## antifluorite Na2Se (No. 225), -1.5% axial strain in the [001] direction
LDA results
calculated E_gap: 2.0 eV

## AlN, +3% axial strain in the [1-100] direction
GW (G0W0@PBEsol) results
calculated E_gap: 5.7 eV
experiment: unstrained AlN (wurtzite, P63mc): band gap 6.3 eV (298 K)

## gray tin (Sn), (001) biaxial strain, ε∥ = +3%, ε⊥ = 0
GGA-PBE results
calculated E_gap: 0.0 eV
experiment: unstrained Sn (α (gray tin), Fd-3m): band gap 0.0 eV (zero-gap)

## CdAs2 (I4122), -1.6% biaxial strain in the (001) plane
B3LYP results
calculated E_gap: 1.2 eV
experiment: unstrained CdAs2 (I4122): band gap 1.0 eV (298 K)